DFT results

Formula, Symmetry, System, Functional, Remark, net spin moment [μB/atom]
VCo5Cu2, I4/mmm, -, BEEF-vdW, doubtful, 0.66
Fe4Ni5 (010), Immm, 4.4 Å thick film, DFT-PBEsol, doubtful: a label or description may not fit the structure that was computed, 1.72
Ir3Ni, P-6m2, "(11-20) surface, 5.4 Å film", DFT-PBEsol, doubtful, 0.12
NaReF6 (001), Fm-3m, 4.2 Å thick film, DFT-r2SCAN, -, 0.25
MgCrF6 (11-20), P312, 4.8 Å thick film, DFT-r2SCAN, -, 0.25
Fe2Ge, P-62m, "(10-10) surface, 22.8 Å film", DFT-PBEsol, -, 1.39
AgSnCrSe3, Cmcm, -, DFT-PBEsol, -, 0.50
MnCo5 (101), P4/mmm, 11.9 Å thick film, DFT-r2SCAN, doubtful, 2.04
Tl2ReCl6 (111), Fm-3m, 5.6 Å thick film, DFT-HSE06, not the ground state, 0.33
KMoPO5Cl (100), P4/nmm, 6.4 Å thick film, r²SCAN+SOC, -, 0.11
CrMnRuSb (110), F-43m, 8.6 Å thick film, DFT-r2SCAN, -, 2.00
HfNbMnCo (110), F-43m, 6.5 Å thick film, DFT-r2SCAN, -, 0.68
AuCoF6, P-1, "isolated sheet, 1L", rMS-RPBEl, -, 0.50
Hf2CrRh (110), P4/mmm, 9.0 Å thick film, DFT-PBEsol, -, 0.50
MnNiZnCd5, Amm2, -, DFT-r2SCAN, -, 0.46
BaOsF6, R-3m, -, HISS, -, 0.25
MnBr2, P63mc, -, EV93, -, 1.67
InCrO2, R-3m, -, DFT (LDA), -, 0.73
Pd4Ni2Pt3, Fmm2, -, vdW-DF-cx, -, 0.31
Ni6AgCu, P-1, -, DFT-r2SCAN, -, 0.48
Mn2AuN, R-3m, -, DFT-r2SCAN, -, 1.40
Y3MnAl3Si2 (10-10), P-62m, 11.8 Å thick film, DFT-r2SCAN, not the ground state, 0.34
RuCo3 (11-20), P-6m2, 6.4 Å thick film, HISS, -, 1.81
YTiGe, I4/mmm, -, DFT-HSE06, -, 0.64